Simulation summary

hafnium mononitride (HfN) (Fm-3m), freestanding 2.93 nm thick membrane with (100) surface orientation, made, at 300 K, for charge transport in the [011] direction in a slab of 13 atomic planes / PBEsol on rescaled r2SCAN geometries (remark: not checked against measurements) / ballistic conductance per unit width at E − EF = -0.2 eV 36.7 G₀/nm / ballistic conductance per unit width at E − EF = -0.1 eV 38.4 G₀/nm / ballistic conductance per unit width at E − EF = +0.1 eV 39.6 G₀/nm / ballistic conductance per unit width at E − EF = +0.2 eV 40.6 G₀/nm
TiSi (Pnma), free-standing 1.95 nm thick (100) film, 24 atomic layers, both faces Ti-terminated and cut 0.86 Å above the next Si layer, 300 K, current along [010] / r2SCAN (remark: not checked against measurements; very sensitive to the Fermi level) / ballistic conductance per unit width 4.85 G₀/nm / ballistic electrical conductance divided by cross-section area 0.192 ×10¹⁵ S/m² / ballistic G/A as a fraction of the bulk value 0.765 / bulk-normalized conductivity (CRTA, same τ as bulk) 0.440
titanium (Ti) (P63/mmc), freestanding 0.51 nm thick membrane with (10-10) surface orientation, made, 4 atomic layers, both surfaces Ti-terminated and cleaved 0.85 Å above the next layer, T = 300 K, transport along [1-210] / PBEsol on rescaled r2SCAN geometries (remark: not checked against measurements; a lower magnetic state may have been missed; functionals differ widely on its moments) / ballistic conductance per unit width at E − EF = -0.2 eV 6.71 G₀/nm / ballistic conductance per unit width at E − EF = -0.1 eV 7.00 G₀/nm / ballistic conductance per unit width at E − EF = +0.1 eV 7.46 G₀/nm / ballistic conductance per unit width at E − EF = +0.2 eV 8.68 G₀/nm
niobium phosphide (NbP) (I41md), freestanding 0.66 nm thick membrane with (112) surface orientation, made, thickness: 6 atomic layers, non-equivalent faces, top termination: Nb, top-side adsorbate: Cl (ordered, 3.4 atoms/nm²), T = 300 K, J ∥ [11-1] / PBEsol + non-self-consistent spin-orbit coupling on rescaled r2SCAN geometries (remark: not checked against measurements; functionals differ widely on its moments) / ballistic conductance per unit width 2.31 G₀/nm / ballistic electrical conductance divided by cross-section area 0.275 ×10¹⁵ S/m² / ballistic G/A as a fraction of the bulk value 7.81 / bulk-normalized conductivity (CRTA, same τ as bulk) 4.57 / fraction of the adsorbate-free film's ballistic conductance along the same lattice direction 0.740
tantalum monocarbide (TaC) (Fm-3m), freestanding 1.79 nm thick membrane with (100) surface orientation, made, at 300 K, for charge transport in the [001] direction in a slab of 8 atomic planes / r2SCAN (remark: not checked against measurements) / ballistic conductance per unit width 21.9 G₀/nm / ballistic electrical conductance divided by cross-section area 0.948 ×10¹⁵ S/m² / ballistic G/A as a fraction of the bulk value 1.01 / bulk-normalized conductivity (CRTA, same τ as bulk) 0.844
tantalum phosphide (TaP) (I41md), freestanding 2.85 nm thick membrane with (001) surface orientation, made, asymmetric slab of 20 atomic layers, Ta-terminated top surface, T = 300 K, transport along the lower-conductivity in-plane <100> direction / PBEsol + non-self-consistent spin-orbit coupling on rescaled r2SCAN geometries (remark: not checked against measurements; functionals differ widely on its moments) / ballistic conductance per unit width 8.97 G₀/nm / ballistic electrical conductance divided by cross-section area 0.245 ×10¹⁵ S/m² / ballistic G/A as a fraction of the bulk value 6.86 / bulk-normalized conductivity (CRTA, same τ as bulk) 5.47
platinum dialuminide (PtAl2) (Fm-3m), freestanding 0.42 nm thick membrane with (110) surface orientation, made, at 300 K, for charge transport in the [1-10] direction in a slab of 2 atomic planes / PBEsol on rescaled r2SCAN geometries (remark: not checked against measurements) / ballistic conductance per unit width 5.76 G₀/nm / ballistic electrical conductance divided by cross-section area 1.07 ×10¹⁵ S/m² / ballistic G/A as a fraction of the bulk value 1.20 / bulk-normalized conductivity (CRTA, same τ as bulk) 0.821
intermetallic ScAl (Pm-3m), freestanding 3.1 nm thick membrane with (110) surface orientation, made, at 300 K, for charge transport in the [001] direction in a slab of 13 atomic planes / RPBE on rescaled r2SCAN geometries (remark: not checked against measurements) / ballistic conductance per unit width at E − EF = -0.2 eV 15.6 G₀/nm / ballistic conductance per unit width at E − EF = -0.1 eV 15.2 G₀/nm / ballistic conductance per unit width at E − EF = +0.1 eV 15.7 G₀/nm / ballistic conductance per unit width at E − EF = +0.2 eV 16.3 G₀/nm
platinum (Pt) (Fm-3m), freestanding 1.13 nm thick membrane with (111) surface orientation, made, 5 atomic layers thick, top surface covered by an ordered oxygen overlayer at 7.5 atoms nm⁻², T = 300 K, current ∥ [10-1] / PBEsol + non-self-consistent spin-orbit coupling (remark: not checked against measurements) / ballistic conductance per unit width at E − EF = -0.2 eV 16.1 G₀/nm / ballistic conductance per unit width at E − EF = -0.1 eV 15.8 G₀/nm / ballistic conductance per unit width at E − EF = +0.1 eV 13.1 G₀/nm / ballistic conductance per unit width at E − EF = +0.2 eV 12.7 G₀/nm
Pt2Al3 (P-3m1), free-standing 0.52 nm thick (0001) film, 5 atomic layers, both faces Al-terminated and cut 0.97 Å above the next Pt layer, 300 K, current along [11-20] / PBEsol + non-self-consistent spin-orbit coupling on rescaled r2SCAN geometries (remark: not checked against measurements) / ballistic conductance per unit width at E − EF = -0.2 eV 4.04 G₀/nm / ballistic conductance per unit width at E − EF = -0.1 eV 4.97 G₀/nm / ballistic conductance per unit width at E − EF = +0.1 eV 3.23 G₀/nm / ballistic conductance per unit width at E − EF = +0.2 eV 2.63 G₀/nm
niobium disilicide (NbSi2) (P6222), freestanding 1.2 nm thick membrane with (10-10) surface orientation, made, atomic layers: 17, termination: Si on both faces, as-cut spacing to next Si layer: 0.66 Å, temperature: 300 K, transport direction: [0001] / PBEsol on rescaled r2SCAN geometries (remark: not checked against measurements) / ballistic conductance per unit width 5.12 G₀/nm / ballistic electrical conductance divided by cross-section area 0.331 ×10¹⁵ S/m² / ballistic G/A as a fraction of the bulk value 0.943 / bulk-normalized conductivity (CRTA, same τ as bulk) 0.395
elemental silver (Ag) (Fm-3m), freestanding 1.19 nm thick membrane with (111) surface orientation, made, 5 atomic layers thick, top surface covered by an ordered fluorine overlayer at 6.9 atoms nm⁻², T = 300 K, current ∥ [10-1] / RPBE on rescaled r2SCAN geometries (remark: not checked against measurements) / ballistic conductance per unit width 9.73 G₀/nm / ballistic electrical conductance divided by cross-section area 0.621 ×10¹⁵ S/m² / ballistic G/A as a fraction of the bulk value 0.716 / bulk-normalized conductivity (CRTA, same τ as bulk) 0.583 / fraction of the adsorbate-free film's ballistic conductance along the same lattice direction 0.698
purple gold (AuAl2) (Fm-3m), freestanding 0.42 nm thick membrane with (110) surface orientation, made, at 300 K, for charge transport in the [001] direction in a slab of 2 atomic planes / r2SCAN (remark: not checked against measurements) / ballistic conductance per unit width at E − EF = -0.2 eV 3.95 G₀/nm / ballistic conductance per unit width at E − EF = -0.1 eV 3.75 G₀/nm / ballistic conductance per unit width at E − EF = +0.1 eV 3.72 G₀/nm / ballistic conductance per unit width at E − EF = +0.2 eV 3.99 G₀/nm
niobium metal (Nb) (Im-3m), freestanding 1.17 nm thick membrane with (110) surface orientation, made, 5 atomic layers thick, top surface covered by an ordered oxygen overlayer at 6.4 atoms nm⁻², T = 300 K, current ∥ [001] / r2SCAN (remark: not checked against measurements) / ballistic conductance per unit width at E − EF = -0.2 eV 21.0 G₀/nm / ballistic conductance per unit width at E − EF = -0.1 eV 20.1 G₀/nm / ballistic conductance per unit width at E − EF = +0.1 eV 19.6 G₀/nm / ballistic conductance per unit width at E − EF = +0.2 eV 19.8 G₀/nm
titanium aluminide (TiAl) (P4/mmm), freestanding 2.95 nm thick membrane with (110) surface orientation, made, hkl of the four-atom cell, 21 atomic planes, Al/Al terminations, at 300 K, transport direction [1-10] / PBEsol on rescaled r2SCAN geometries (remark: not checked against measurements; functionals differ widely on its moments) / ballistic conductance per unit width at E − EF = -0.2 eV 29.1 G₀/nm / ballistic conductance per unit width at E − EF = -0.1 eV 29.2 G₀/nm / ballistic conductance per unit width at E − EF = +0.1 eV 28.3 G₀/nm / ballistic conductance per unit width at E − EF = +0.2 eV 28.2 G₀/nm
intermetallic OsAl (Pm-3m), freestanding 3.15 nm thick membrane with (100) surface orientation, made, 21 atomic layers thick, Al-terminated top and bottom, current in the [011] direction at 300 K / RPBE on rescaled r2SCAN geometries (remark: not checked against measurements) / ballistic conductance per unit width at E − EF = -0.2 eV 52.1 G₀/nm / ballistic conductance per unit width at E − EF = -0.1 eV 49.0 G₀/nm / ballistic conductance per unit width at E − EF = +0.1 eV 42.4 G₀/nm / ballistic conductance per unit width at E − EF = +0.2 eV 37.6 G₀/nm
trimolybdenum silicide (Mo3Si) (Pm-3n), freestanding 1.16 nm thick membrane with (100) surface orientation, made, 9-atomic-layer slab, Mo/Si termination on both surfaces, T = 300 K, transport along the higher-conductivity in-plane <100> direction / RPBE on rescaled r2SCAN geometries (remark: not checked against measurements) / ballistic conductance per unit width 12.2 G₀/nm / ballistic electrical conductance divided by cross-section area 0.810 ×10¹⁵ S/m² / ballistic G/A as a fraction of the bulk value 1.01 / bulk-normalized conductivity (CRTA, same τ as bulk) 0.842
intermetallic Al3Ir (P63/mmc), freestanding 1.93 nm thick membrane with (0001) surface orientation, made, conduction along [11-20] at 300 K, slab of 15 atomic layers cleaved to leave Al 1.32 Å above the underlying Al/Ir plane on each face / PBEsol on rescaled r2SCAN geometries (remark: not checked against measurements) / ballistic conductance per unit width 8.81 G₀/nm / ballistic electrical conductance divided by cross-section area 0.353 ×10¹⁵ S/m² / ballistic G/A as a fraction of the bulk value 1.32 / bulk-normalized conductivity (CRTA, same τ as bulk) 1.37 / ratio of majority-spin to total ballistic conductance 61 %
intermetallic IrAl (Pm-3m), freestanding 5.08 nm thick membrane with (110) surface orientation, made, at 300 K, for charge transport in the [1-10] direction in a slab of 24 atomic planes / RPBE on rescaled r2SCAN geometries (remark: not checked against measurements) / ballistic conductance per unit width 17.6 G₀/nm / ballistic electrical conductance divided by cross-section area 0.266 ×10¹⁵ S/m² / ballistic G/A as a fraction of the bulk value 0.827 / bulk-normalized conductivity (CRTA, same τ as bulk) 0.649
Ni2Al3 (P-3m1), free-standing 1.11 nm thick (10-10) film, 10 atomic layers, both faces Al-terminated, 300 K, current along [1-210] / PBEsol on rescaled r2SCAN geometries (remark: not checked against measurements) / ballistic conductance per unit width 6.95 G₀/nm / ballistic electrical conductance divided by cross-section area 0.486 ×10¹⁵ S/m² / ballistic G/A as a fraction of the bulk value 0.815 / bulk-normalized conductivity (CRTA, same τ as bulk) 0.748
cobalt (Co) (P63/mmc), freestanding 1.1 nm thick membrane with (11-20) surface orientation, made, at 300 K, for charge transport in the [0001] direction in a slab of 9 atomic planes / RPBE on rescaled PBEsol geometries (remark: not checked against measurements; a lower magnetic state may have been missed) / ballistic conductance per unit width at E − EF = -0.2 eV 14.5 G₀/nm / ballistic conductance per unit width at E − EF = -0.1 eV 14.6 G₀/nm / ballistic conductance per unit width at E − EF = +0.1 eV 15.5 G₀/nm / ballistic conductance per unit width at E − EF = +0.2 eV 16.0 G₀/nm
zirconium disilicide (ZrSi2) (Cmcm), freestanding 0.73 nm thick membrane with (001) surface orientation, made, at 300 K, for charge transport in the [1-10] direction in a slab of 4 atomic planes / r2SCAN (remark: not checked against measurements) / ballistic conductance per unit width 4.47 G₀/nm / ballistic electrical conductance divided by cross-section area 0.473 ×10¹⁵ S/m² / ballistic G/A as a fraction of the bulk value 2.09 / bulk-normalized conductivity (CRTA, same τ as bulk) 2.51
palladium monosilicide (PdSi) (Pnma), freestanding 1.21 nm thick membrane with (010) surface orientation, made, at 300 K, for charge transport in the [100] direction in a slab of 7 atomic planes / r2SCAN (remark: not checked against measurements) / ballistic conductance per unit width 8.80 G₀/nm / ballistic electrical conductance divided by cross-section area 0.565 ×10¹⁵ S/m² / ballistic G/A as a fraction of the bulk value 0.933 / bulk-normalized conductivity (CRTA, same τ as bulk) 0.604
osmium monosilicide (OsSi) (Pm-3m), freestanding 1.46 nm thick membrane with (110) surface orientation, made, at 300 K, for charge transport in the [1-10] direction in a slab of 7 atomic planes / RPBE on rescaled r2SCAN geometries (remark: not checked against measurements) / ballistic conductance per unit width at E − EF = -0.2 eV 11.0 G₀/nm / ballistic conductance per unit width at E − EF = -0.1 eV 9.09 G₀/nm / ballistic conductance per unit width at E − EF = +0.1 eV 6.55 G₀/nm / ballistic conductance per unit width at E − EF = +0.2 eV 6.74 G₀/nm